Computed values

With PBEsol ΔSCF on r2SCAN+rVV10 geometries, we obtain for a Cl atom (bonded to Al, and to Hf of the surface; one of 2 alike) of intact adsorbed AlCl3 on amorphous HfO2 with 6.7 F per nm² (coverage 0.84 per nm²) (remark: its lab check passed, but had no case like this; one small patch, and a learned potential made the glass; the surface is metastable, as it has a lower form) a Cl 2p3/2 BE (vs. E_vac of the adsorbate-free surface, one-point calibration to experiment) of 205.86 eV.
Calculations on Cr replacing Si in α-quartz SiO₂ with DD-RSH-CAM (remark: less sure for a partly filled d or f shell; a charge may not be stable; the host's gap may be too wide; this method missed its lab check) yield a (-2/-4) charge transition level above the VBM of 10.77 eV and a (-2/-4) charge transition level below the CBM of 0.20 eV.
With rev-vdW-DF2, we obtain for Ru(Me-amd)2(CO)2 adsorbed on Ru(0001) precovered with 1.9 Me-amd per nm² (1.59 nm² cell, Me-amd: N,N'-dimethylacetamidinate) a longest intra-adsorbate Ru-N bond length of 2.19 Å, a longest intra-adsorbate Ru-C bond length of 2.16 Å and a longest intra-adsorbate C-O bond length of 1.22 Å.
With PBEsol, we obtain for Mn_5/β-Si₃N₄(0001) (bare surface) (most stable structure located, not reacted with the substrate) (remark: the same calculation in r2SCAN+rVV10 missed its lab check; an atom lies within the surface; the surface is metastable, as it has a lower form) a single-atom removal energy, referenced to an isolated adatom on the surface of -0.79 eV.